Calculated properties

RbCsFCl (space group P4mm, no. 99) / PBE / lattice parameter along the a axis: 4.460 Å / length of lattice vector c: 7.162 Å